First-principles data

Calculations on La2CoAg intermetallic (R-3m) with MVS (remark: doubtful) yield a mean Fermi speed of 3.586 10⁵ m/s.
With vdW-DF2, we obtain for SnGe4Si7 (P3m1) (+3% biaxial strain in the (0001) plane, other dimensions held) a strain energy of 17.75 meV atom⁻¹ and an average in-plane normal stress (+ tensile, − compressive) of 3.761 GPa.
Calculations on Cu3BiSe4 (P-43m) with MACE-MPA-0 (machine-learned potential) yield a speed of sound (longitudinal, polycrystalline) of 3.227 km s⁻¹, a S-wave velocity of the polycrystalline material of 1.341 km s⁻¹ and a Debye temperature from elastic constants of 156.5 K.
Calculations on TlCdCrCl6 (P312) with LDA yield a magnetic moment of 0.33 μ_B/atom.
Calculations on chromium germanide (Cr3Ge) (Pm-3n) (-4.5% biaxial strain in (111), no Poisson relaxation) with r²SCAN (remark: doubtful: the average over energy may be far from the value at the Fermi level itself, and can even change the other way) yield an electronic density of states near the Fermi level (within about 0.2 eV) of 0.637 states/eV per atom.
Calculations on Ni2AuAl4 intermetallic (R-3m) with MACE-MPA-0 (machine-learned potential) yield a C44 of 42.37 GPa, a VRH Poisson's ratio of 0.347, a speed of sound (longitudinal, polycrystalline) of 4.865 km s⁻¹, a S-wave velocity of the polycrystalline material of 2.356 km s⁻¹ and a Debye temperature from elastic constants of 312.6 K.
With rev-vdW-DF2, we obtain for Bi4SSe4Te (C2/m) (remark: doubtful: the gap is so narrow that the bands may be inverted) an effective mass of electrons of 0.12 m_0.
With GGA-PBEsol, we obtain for AlAs2Ga2P (Imm2) a ΔE_f of -0.39 eV/atom.